First-principles data

We ran r²SCAN+rVV10 on a gain peak (mostly the Si-H stretch of SiH bonded to three Si) in the infrared difference spectrum (after less before, reacting groups only, field normal to the surface, 20 cm-1 line width) of the step Si2H5* → SiH* + SiH4(g) (at two bonded surface atoms (Si-Si2H5 and Si-H)) on otherwise H-covered Si(110) (1.3 nm² cell) (remark: not checked against measurements; this method's intensities are noisy on Si and Ge, and weak ones by twofold or more; the product may have lower forms) and found that its increase in infrared intensity per cell (equivalent single line of the same height) is 2.4 km/mol.
We ran rev-vdW-DF2 on the elementary step AlH<sub>3</sub>(N(CH<sub>3</sub>)<sub>3</sub>)* → AlH<sub>2</sub>(N(CH<sub>3</sub>)<sub>3</sub>)* + H* over the Al/Rh-terminated RhAl(110) slab (remark: it probably has a faster way to split) and found that its Al–H distance in the transition state, breaking bond is 2.53 angstrom, its ν‡ (magnitude of the imaginary frequency, fixed slab) is 357 1/cm, its net Bader charge on the adsorbate in the activated complex is 0.68 e and its zero-point vibrational energy correction to the forward reaction barrier is -0.05 eV.
We ran r²SCAN+rVV10 on the reaction O-AlMe(OiPr)* + H → O-Al(OiPr)(CH2)* + H2 (hydrogen abstraction by a radical; following O-H* + AlMe2(OiPr) → O-AlMe(OiPr)* + CH4; the grafted Al is bonded to one O and one OH of the surface) on α-cristobalite SiO<sub>2</sub>(101) with single silanols (one OH per surface Si) at 4.9 per nm² (lateral cell area of 1.63 nm²) and found that its zero-point energy correction to the activation energy from the adsorbed state is -0.07 eV, its change in the transition-state energy on including ZPE, versus separated reactants is -0.03 eV, its ZPE shift of the initial-state adsorption energy (before reaction) is 0.04 eV and its zero-point energy correction to the reaction energy from the separated reactants to the separated products is -0.08 eV.
We ran r²SCAN+rVV10 on non-polar orthorhombic (Pbcn) ZrO2 with Sc on 6.25% of the cation sites and Ta on 6.25% of the cation sites (stress-free, one quasi-random Zr28Sc2Ta2O64 cell) (remark: not checked against measurements) and found that its shortest cell edge in the pseudocubic setting is 4.990 angstrom, its middle pseudocubic lattice parameter is 5.183 angstrom and its longest pseudocubic lattice parameter is 5.638 angstrom.
We ran LAK ΔSCF on r²SCAN geometries on a random atom in amorphous InGaZnO4 of low density (5.24 g/cm³) (defect-free) (remark: not checked against measurements; a learned potential made the glass) and found that its mean Zn 2p core-level binding-energy shift over 16 sites (relative to the Zn mean in the defect-free film) is 0.16 eV, its lowest of 16 site-resolved zinc 2p binding-energy shifts, with the zinc mean in the defect-free film taken as zero is -0.46 eV, its Zn 2p core-level binding energy shift relative to the Zn average in the defect-free film (maximum over 16 sites) is 0.83 eV and its Zn 2p binding energy shift scatter (1σ, 16 sites) is 0.37 eV.
When the bcc W(110)/fcc Cu(111) interface with 7 O atoms/nm² (bottom-up sequence, lattice matching 14:18 (surface cells), largest strain 1.3%, in-plane rotation of close-packed rows 6° per successive crystal) is calculated with DFT (PBEsol) (remark: the same calculation in r2SCAN missed its lab check; an idealized interface), the work of separation at the weakest cut is 2.03 J/m^2.
When a Xe atom (bonded to Ir of the surface) of reacted XeF2 (split into Xe (on Ir) and 2 × F (on Ir)) on uncovered (111) face of iridium (adsorbate coverage of 0.98 per nm²) is calculated with PBEsol ΔSCF on r²SCAN+rVV10 geometries (remark: its lab check passed, but had no case like this; other products may be lower), the Xe 3d5/2 core-electron binding energy (CEBE) from E<sub>F</sub> on a scale anchored to one measured line is 669.03 eV.
When a polar o-phase (Pca21) HfO<sub>2</sub> (001) film with 2 layers of metal ions and vacuum on both sides (polar c axis, 1×2 supercell, 1 O²⁻ added to the positive surface and as many removed from the negative surface per 52 Å² cell, surfaces labeled by the as-cut polarization) is calculated with r²SCAN+rVV10 (remark: not checked against measurements; the film left that phase as it relaxed, and what it became depends on the search), the interlayer relaxation between cation layers 1 and 2 relative to the bulk (numbered from the positive polar surface) is -8.0 %.
We ran DFT (PBEsol) on wurtzite Al0.83Sc0.17N with compensating vacancies on 2.08% of the cation sites and compensating vacancies on 2.08% of the N sites (stress-free, one quasi-random Al39Sc8N47 cell) and found that its c-axis longitudinal acoustic velocity with piezoelectric stiffening is 9.05 km/s.
When SnO<sub>2</sub>:Mo (P42/mnm, 3.12% of Sn sites, [Mo] = 8.6×10²⁰ cm⁻³) (periodically doped with neutral impurities, r2SCAN cell parameters from before doping, excluding SOC) is calculated with TASK on r²SCAN geometries (remark: not checked against measurements), the shift of the valence band maximum on doping, referenced to the host atomic cores is 0.003 eV, the remaining spectral weight at the top of the valence band is 100 %, the Mo character of the VBM is 0.0 %, the difference in valence band edge energy between spin channels (minority minus majority) is -0.002 eV, the shift of the conduction band minimum on doping, referenced to the host atomic cores is 0.106 eV and the unfolded spectral weight of the conduction band minimum is 97 %.
We ran ωB97M-V//ωB97X-D3(BJ) on the gas-phase dissociation SiH2(iPr)⁺ → SiH2 + iPr⁺ (remark: not checked against measurements) and found that its dissociation energy D_0 is 2.74 eV.
We ran r2SCAN meta-GGA on an O atom (bonded to 3 Ga; 1.89 Å from the defect) at an O vacancy (charge 0; the missing O was bonded to 3 Ga; nearest metals Ga at 1.3 Å, Ga at 1.8 Å, Ga at 1.9 Å, Ga at 3.2 Å and Ga at 3.4 Å) in amorphous Ga2O3 (remark: such values missed their lab check; a learned potential made the glass; includes a lasting rearrangement of the glass) and found that its NQCC C_Q for ¹⁷O is 4.58 MHz and its electric-field-gradient (EFG) asymmetry η is 0.70.
We ran HSE06 hybrid DFT on an O vacancy (charge +1; the missing O was bonded to 1 In, 1 Ga and 2 Zn; nearest metals Zn at 1.7 Å, Zn at 2.0 Å, In at 2.3 Å, Ga at 2.9 Å and Ga at 3.7 Å) in amorphous In-Ga-Zn oxide (In:Ga:Zn = 1:1:2) (remark: not checked against measurements; a learned potential made the glass) and found that its energy relative to the average of the two neighboring charge states (positive if this form is never stable) is 0.57 eV.
When fcc Rh(100) roughened by 0.75 monolayer of its own atoms on random lattice sites (mean of 2 samples, 116 Å² surface cell) is calculated with r²SCAN + Boltzmann transport (remark: this method missed its lab check), the 1 − p, with p the Fuchs specularity parameter (0 for specular reflection) is 0.855 and the resistivity increase due to surface scattering times film thickness, per surface, for thick films is 5.69 μΩ cm nm.
When the reaction Al(CH2CHCH2)Cl* → AlCl* + CH2CHCH2* on Al/Ni-terminated NiAl(110) is calculated with RPBE//rev-vdW-DF2 (remark: the saddle has no imaginary mode on a rigid slab), the activation energy from the adsorbed reactant is 0.61 eV.
When a regular O atom near the interface of HfO2/SiO2 on Si(001) (1.0 Å into the amorphous SiO2 from interface 1, the upper (001) face of Si against SiO2, total charge +1, reaction: H in a bond of the channel → H on the interface's O) is calculated with HISS (remark: one path at one site in one model; not checked against measurements), the energy of the transition state relative to the final state is 1.38 eV.
We ran HSE06 hybrid DFT on interstitial H near the interface of amorphous SiO2 on amorphous InGaZnO4 (model 2) (4.0 Å into the amorphous SiO2 from interface 2, bonded to 1 O at charge +1, bonded to 1 Si at charge -1) (remark: one site in one model) and found that its net spin moment of the cell at charge -1 is 0.00 Bohr magnetons, its length of the shortest bond formed by the H atom, with Si, charge state -1 is 1.457 angstrom and its intrinsic atomic orbital (IAO) partial charge of H in charge state -1 is -0.18 e.
When MoF adsorbed on C-precovered Mo(110) with 8.9 C atoms per nm² (lateral cell area: 1.12 nm²) is calculated with rev-vdW-DF2 (remark: the surface itself rearranges; the layer rearranges into a higher form than its reference, and a lower one may exist; the layer has a lower arrangement that the search missed; may include a further rebuilding of the surface), the shortest bond from adsorbate Mo to surface Mo is 2.73 angstrom and the r(Mo–F) within the adsorbate is 1.88 angstrom.
We ran RPBE//PBE0-D3(BJ) on the gas-phase reaction HiPr-amd → CH3CH(CH3)NC(CH3)NC(CH3)CH3 + H2 (HiPr-amd: N,N'-diisopropylacetamidine) (remark: the same calculation in ωB97M-V missed its lab check on main-group barriers) and found that its ΔH‡(298 K), single step is 190.5 kJ mol⁻¹.
When the reaction Ru(PhEt)(chd)* → Ru(chd)* + PhEt* on Ru(0001) precovered with 10.1 H per nm² (1.59 nm² cell, PhEt: ethylbenzene, chd: 1,3-cyclohexadiene) is calculated with harmonic transition-state theory on RPBE//rev-vdW-DF2 (remark: the search may have missed a lower arrangement of the layer; the path may rise further; any barrier to entering the layer is left out; only an estimate, as no saddle converged; may be too fast, as any rise to the separated fragments isn't counted), the log10 of the probability of reaction per impinging gas molecule at 300 °C, provided the layer does not block it is -25.0.
We ran r2SCAN meta-GGA on C on the Si site (C<sub>Si</sub>) in beta-Si<sub>3</sub>N<sub>4</sub> (charge 0, Cs symmetry, local vibrational mode: the 3rd highest of 3, in a phonon gap) (remark: may lie within the host's longitudinal optical band) and found that its fractional contribution of the defect's carbon atom to the kinetic energy of the mode is 0.34, its fraction of the mode's kinetic energy on an N atom 1.54 Å from the defect's C (largest fraction among 3 such atoms) is 0.20, its mode kinetic energy fraction on N at 1.54 Å from the defect C atom (2nd highest value among 3 such neighbors) is 0.18, its mode kinetic energy fraction on N at 1.54 Å from the defect C atom (3rd highest value among 3 such neighbors) is 0.05 and its angle of the mode eigenvector to the crystallographic c axis at the defect's carbon atom is 4 deg.
We ran r2SCAN meta-GGA on Cu [Fm-3m, No. 225] ((110) equi-biaxial tensile straining with free Poisson relaxation perpendicular to the plane) and found that its d(Cu–Cu) of the most stretched bond at a biaxial strain of 0% is 2.527 angstrom, its d(Cu–Cu) of the most stretched bond at a biaxial strain of 0.8% is 2.547 angstrom, its d(Cu–Cu) of the most stretched bond at a biaxial strain of 2% is 2.577 angstrom, its d(Cu–Cu) of the most stretched bond at a biaxial strain of 4% is 2.628 angstrom and its d(Cu–Cu) of the most stretched bond at a biaxial strain of 6% is 2.678 angstrom.
We ran DFT (PBEsol) on wurtzite ZnO with Mg on 75% of the cation sites (stress-free, one quasi-random Mg36Zn12O48 cell) (remark: not checked against measurements) and found that its kt² is 22.3 %.
We ran ωB97M-V/SMD//B3LYP-D4 with no outer waters on aqueous [Ni(C5H5N)(H2O)5]²⁺ (octahedral, triplet, ligand bound by 1 ring N; ligand, in any protonation state: pyridine) and found that its Wiberg bond order between nickel and the coordinated ring nitrogen is 0.24, its smallest Wiberg bond order among the Ni–OH2 bonds is 0.15 and its max. WBI(Ni–OH2) is 0.16.
We ran r2SCAN meta-GGA on a single H atom inserted into amorphous WN (ensemble average over cells, strongest binding site half occupied when equilibrated with ideal H<sub>2</sub> gas) (remark: not checked against measurements; a learned potential made the glass) and found that its log10 of the gas pressure in bar at 25 °C is -0.7, its log10 of the gas pressure in bar at 100 °C is 0.8 and its log10 of the gas pressure in bar at 400 °C is 3.6.
When the reaction [O]* + Mo(CO)6 → [O]Mo(CO)5* + CO at a full inhibitor layer of CF3COOH (bound by CF3COOH → C2OF3* + O* + ½ H2; 3.4 per nm²) on clean (110) facet of W (1.48 nm² surface unit cell, gas-phase pressure of 10 Pa) is calculated with transition-state theory on r²SCAN+rVV10 (remark: not checked against measurements; no saddle was found; the products lie above the transition state; with estimated vibrations), the log10 of the reaction probability at 250 °C is -11.0.
When aqueous-phase Ge–Si bond scission in the SiGe cluster model GeH<sub>2</sub>(SiH<sub>3</sub>)-SiH<sub>3</sub> by HO<sub>2</sub>⁻ without O–O cleavage in the anion (direct mechanism with no adduct intermediate, 3 additional explicit waters, etchant concentration 1 mol/L) is calculated with r²SCAN-D4/SMD//B3LYP-D4 (remark: this method missed its lab check; no saddle was found, so a constrained structure stands in for it), the free energy of TS1 (forming Ge-O, breaking Ge-Si) relative to isolated reactants at 25 °C is 124.1 kJ mol⁻¹.
When the second TS along the Si-N cleavage path for the reaction of NH<sub>3</sub> with the silicon nitride model cluster Si(OH)<sub>3</sub>-NHSiH<sub>3</sub> (solvent: water) (3 further explicit waters, etchant at 1 mol/L, associative path; at this point: H transfer) is calculated with B3LYP-D4/C-PCM, the internuclear distance of the scissile Si–N bond to the leaving group is 1.889 angstrom and the magnitude of the imaginary frequency ν‡ is 940 1/cm.
When gaseous (COF)2 (name: oxalyl fluoride) is calculated with binary-encounter-Bethe (BEB) theory on Hartree-Fock orbitals with an ωB97M-V threshold (remark: not checked against measurements), the electron energy at the peak of the ionisation cross section is 115 eV.
When SrAu<sub>3</sub>Al<sub>2</sub> [Pnma, No. 62] (r2SCAN-relaxed structure, b < c < a) is calculated with LAK + Boltzmann transport with a constant relaxation time (remark: the same calculation in r2SCAN missed its lab check on Hall coefficients for a constant mean free path; a component's sign depends on the scattering that is assumed), the weak-field ordinary Hall coefficient at 295 K with the magnetic field along the a axis is 3.02 ×10⁻¹⁰ m³/C, the ordinary Hall coefficient R<sub>0</sub> at 295 K in a weak field parallel to b (negative for electron-like carriers) is -3.85 ×10⁻¹⁰ m³/C, the R<sub>H</sub> (ordinary, B → 0, B ∥ c, T = 295 K, negative if electron-like) is -2.82 ×10⁻¹⁰ m³/C and the direction-averaged ordinary low-field Hall coefficient R<sub>H</sub> at 295 K (negative for electrons) is -1.22 ×10⁻¹⁰ m³/C.
When a single H atom inserted into amorphous Ti<sub>60</sub>Ni<sub>40</sub> (one cell, deepest site, neighbors: Ti (1.85 Å), Ti (1.87 Å), Ti (1.89 Å), Ti (1.89 Å), ZPE excluded) is calculated with RPBE on rescaled r²SCAN geometries (remark: the same calculation in r2SCAN missed its lab check on diffusion barriers; a learned potential made the glass), the solution energy E<sub>s</sub> per dissolved atom at the energetically preferred site, from H<sub>2</sub> gas is -0.61 eV.
When the gas-phase dissociative electron attachment e⁻ + CNMe → CH2NC + H⁻ (parent molecule: methyl isocyanide) is calculated with B2GP-PLYP-D3(BJ)//ωB97X-D3(BJ) (remark: not checked against measurements), the 0 K thermochemical threshold energy is 3.47 eV.